Computed values

one C atom on free-standing monolayer 1H-WS2 with two S vacancies, one in each face and as close as they can be, where it lands; HSE06-D3(BJ) on r2SCAN+rVV10 geometries; calculated gap between the highest occupied and lowest unoccupied states at Γ for a sheet supercell of 79 atoms: 1.84 eV
one C atom on free-standing monolayer h-BN with a Stone-Wales defect, the relaxed defect's two sides differ, and one is called the upper, at the transition state for passing through; r2SCAN+rVV10 (remark: bonds of the sheet break open; the atom heals the defect); calculated gap between the highest occupied and lowest unoccupied states at Γ for a sheet supercell of 72 atoms: 1.17 eV
one H2 molecule on free-standing monolayer 1H-MoSe2 with O in place of one Se of the upper face, physisorption minimum, upper side of the sheet; HSE06-D3(BJ) on r2SCAN+rVV10 geometries; calculated gap between the highest occupied and lowest unoccupied states at Γ for a sheet supercell of 81 atoms: 1.89 eV
one O2 molecule on H-terminated porous monolayer h-BN (free-standing, ten-atom two-fused-ring pore, 8 rim atoms with one H each), in its physisorption well on the upper side, the relaxed defect's two sides differing and one being called the upper; r2SCAN+rVV10 (remark: the molecule can also react with the sheet); calculated gap between the highest occupied and lowest unoccupied states at Γ for a sheet supercell of 94 atoms: 1.58 eV
system of one Ar atom and an unsupported 1H-WSe2 monolayer with one vacant Se site in its upper face, in the potential well within the aperture; r2SCAN+rVV10 (remark: new bonds form within the sheet; an electronic state is unsure); calculated gap between the highest occupied and lowest unoccupied states at Γ for a sheet supercell of 80 atoms: 0.54 eV
one S atom on free-standing monolayer h-BN with an O-substituted single B vacancy (its 3 rim atoms replaced by O), position: landing site; r2SCAN+rVV10; calculated gap between the highest occupied and lowest unoccupied states at Γ for a sheet supercell of 71 atoms: 3.52 eV